{"formula": "Cl at the Σ7 (321)[-111] symmetric tilt grain boundary in fcc Rh", "case": "substituting for Rh 1.5 Å from the boundary plane, one solute atom per 0.81 nm²", "xc": "r²SCAN", "remark": "this method missed its lab check", "E_seg relative to a substitutional site in bulk Rh (negative if bound) [eV]": -0.87}